InGaZnO4 in a low-density amorphous state at 5.53 g/cm³, Ga atom (bonded to 4 O at 1.83 to 1.89 Å), undefected host, quenched structure no. 2 by HSE06 on r2SCAN geometries (remark: such values missed their lab check; a learned potential made the glass) → ⁷¹Ga quadrupolar coupling constant C_Q -16.5 MHz
AlMe2Cl adsorbed on α-cristobalite SiO2(101) with 4.9 Si-H per nm², molecularly adsorbed at 0.61 per nm² by HSE06-D3//r2SCAN+rVV10 (remark: not checked against measurements) → ΔE_ads relative to ½ [Al(CH3)2Cl]2(g) -0.06 eV
bare Ru(0001), reaction MoO2Cl2 → MoO2Cl* + Cl* at a full inhibitor layer of (dimethylamino)trimethylsilane (bound by SiMe3(NMe2) → SiC5H14N* + ½ H2; 1.9 per nm²), 1.57 nm² cell by rev-vdW-DF2//r2SCAN+rVV10 (remark: not checked against measurements; a lower path may exist; the inhibitors move aside, over an unknown barrier; the top may be a constrained point on the way into the layer) → TS energy relative to separated reactants -0.40 eV
diamond cubic Si in Fd-3m, B on Si's site next to interstitial Mn, charge 0, spin 2, about Cs symmetry, nucleus: Si with 4 Si at 2.35 to 2.42 Å and 1 Mn at 2.81 Å, 2.81 Å from the atom with the most spin, mean of 2 alike by HSE06 hybrid DFT (remark: the isotropic part lacks core polarization) → isotropic ²⁹Si hyperfine parameter A_iso -4.81 MHz, b(²⁹Si) (A∥ = a + 2b) 0.49 MHz
WO2F2 adsorbed on Si-terminated t-WSi2(112) by rev-vdW-DF2 (remark: this method missed its lab check) → adsorbate binding energy (negative = attractive) -3.00 eV, E_form using solid W and HF, H2O and H2 gases as references -3.76 eV
hydroxylated monoclinic HfO2(-111), with 2.3 terminal OH and 2.3 bridging OH per nm², band of the scissor of CH2 bonded to C and Zn (one mode per cell) at the reacting site after the step O-H* + ZnEt2 → O-ZnEt* + C2H6, 1.3 nm² cell by rev-vdW-DF2 (remark: not checked against measurements; the product may have lower forms) → surface-normal component of the infrared intensity per cell 1.4 km/mol